DFT results

| crystal | space group | case | method | remark | substitution energy [eV] |
|---|---|---|---|---|---|
| SiTa2 | I4/mcm | Ag_{Ta}, 1 in 16 | PET-MAD-S 1.6 (machine-learned potential) | - | 2.64 |
| Hf4N2Si | Cmcm | In_{Si}, 1 in 4 | r²SCAN | - | 1.95 |
| Al2CGa | P63/mmc | Cd_{Al}, 1 in 36 | r²SCAN | - | 2.49 |
| Sn2InSbSe5 | P21 | Bi substituting for Sn (2-fold site), 1 in 8 | r²SCAN | doubtful: it includes the strain energy of another functional's geometry | 0.64 |
| monoclinic Cu2S3Si | - | Bi_{Si}, 1 in 6 | PET-MAD-S 1.6 (machine-learned potential) | - | 1.73 |
| Hf2Nb2S10Zr | P3m1 | Bi_{Nb} (site 1 of 2), 1 in 6 | r2SCAN+D3(BJ) | - | 2.82 |
| ordered Cu3Ta0.5Nb0.5Se4 | I-4m2 | P_{Se} (next to 3 Cu and 1 Ta), 1 in 16 | BEEF-vdW | doubtful: it includes the strain energy of another functional's geometry | 1.37 |
| NiAs-type SnCu | P63/mmc | Au substituting for Cu, 1 in 16 | r2SCAN+rVV10 | - | -0.23 |
| GeSiC3 | R-3m | P substituting for Si, 1 in 8 | HSE | doubtful: it includes the strain energy of another functional's geometry | 1.58 |
| Co2CuNb | Fm-3m | Ni_{Cu}, 1 in 8 | LAK | doubtful: it includes the strain energy of another functional's geometry | 0.36 |
| O12Pb3SrTi4 | Amm2 | In_{Pb} (site 1 of 3), 1 in 6 | AM05 | doubtful: it includes the strain energy of another functional's geometry | 1.05 |
| AlGa7N5P3 | P3m1 | O_{N} (site 5 of 5), 1 in 15 | vdW-DF2 | doubtful: it includes the strain energy of another functional's geometry | -2.17 |
| HgS | P42/mnm | In_{Hg}, 1 in 16 | GGA-PBEsol | doubtful | -0.60 |
| La2CuO4 | Cmce | Pb substituting for La, 1 in 8 | r2SCAN+SOC | doubtful: it includes the strain energy of another functional's geometry | 6.60 |
| GaO4ScZn | Imma | Mg_{Ga}, 1 in 4 | GGA-PBEsol | - | 0.33 |
| NbO | Pm-3m | Pb_{Nb}, 1 in 12 | r²SCAN | - | 4.21 |
| zinc-blende GaN | F-43m | Ir substituting for Ga, 1 in 16 | DFT-LDA | doubtful: it includes the strain energy of another functional's geometry | 5.96 |
| PtSi2 | Pnnm | Sn_{Pt}, 1 in 8 | r²SCAN | - | 2.70 |
| orthorhombic CaGeO3 perovskite | - | S_{O} (4-fold site), 1 in 24 | WC | doubtful: it includes the strain energy of another functional's geometry | 4.35 |
| N3NbSr2 | C2/c | Ta_{Nb}, 1 in 4 | r2SCAN+D3(BJ)-ATM | - | -0.39 |
| In2Ga4PAs5 | Cm | Sn substituting for In (next to 2 As and 2 P), 1 in 6 | SevenNet-l3i5 (machine-learned potential) | - | 0.48 |
| Al2As4In5Sb3 | Cm | Zn_{Al} (next to 3 As and 1 Sb), 1 in 6 | DFT-LDA | doubtful: it includes the strain energy of another functional's geometry | 0.60 |
| Ca3Ga5 | P21/m | Zn_{Ga} (site 1 of 3), 1 in 20 | r²SCAN | - | 0.57 |
| Al2CrMnRh4 | P4/mmm | Ni_{Cr}, 1 in 4 | N12 | doubtful: it includes the strain energy of another functional's geometry | -0.03 |
| NiO | R-3m | Rh_{Ni}, 1 in 14 | GGA-PBEsol | - | 1.83 |
| In2NiPd9 | P4/mmm | Fe_{Pd} (site 3 of 4), 1 in 18 | MACE-MPA-0 (machine-learned potential) | - | 0.64 |
| PdPt9Ti2 | P4/mmm | Cu_{Pt} (site 3 of 4), 1 in 18 | SG4 | - | 0.50 |
| Ti5Te4 | I4/m | Li substituting for Ti (7-fold site), 1 in 15 | HSE | - | 0.10 |
| ordered Ge0.5625Si0.4375 | Cm | In_{Ge} (site 8 of 9), 1 in 18 | DFT-LDA | doubtful: it includes the strain energy of another functional's geometry | 0.79 |
| Tl2Cu2ZrS4 | P-1 | P substituting for S (3-fold site), 1 in 12 | BEEF-vdW | - | 1.82 |
| O9Te4 | R-3 | Ag_{Te} (6-fold site), 1 in 8 | MS2 | doubtful: it includes the strain energy of another functional's geometry | 6.89 |
| ordered MgSn0.5Si0.5P2 | I-4 | Ge_{Sn}, 1 in 8 | r2SCAN+D3(BJ) | - | 0.10 |